Computed values

DFT (r2SCAN) predicts that the (110) facet of Ga₂Pd₂Ca₃ (space group #57) has a surface energy σ of 0.92 J/m^2.